Computed values

CH_ad → C$_{ad}$ + H_ad on the (211) surface of Rh
functional: harmonic transition-state theory on r2SCAN+rVV10//rev-vdW-DF2
remark: the same calculation in rev-vdW-DF2 missed its lab check on barriers; the slab's lower magnetic state isn't used
lg(k$_{fwd}$/s⁻¹) at 200 °C: 6.8
lg(k$_{fwd}$/s⁻¹) at 300 °C: 7.9
lg(k$_{fwd}$/s⁻¹) at 400 °C: 8.7
common logarithm of the rate constant of the back reaction in s⁻¹ per site, at 300 °C and unit coverages: 4.9

the reaction Ru(EtCp)(dmpd)* + O* → Ru(CH3C(CH)CHC(CH2)CH3)(EtCp)* + OH* on Ru(10-15), dmpd: 2,4-dimethylpentadienyl
functional: harmonic transition-state theory on RPBE//rev-vdW-DF2
remark: a lower minimum lies just before the saddle
base-10 logarithm of the per-site forward rate constant in s⁻¹ at 200 °C and unit coverages: 5.7
base-10 logarithm of the per-site forward rate constant in s⁻¹ at 300 °C and unit coverages: 6.9
base-10 logarithm of the per-site forward rate constant in s⁻¹ at 400 °C and unit coverages: 7.7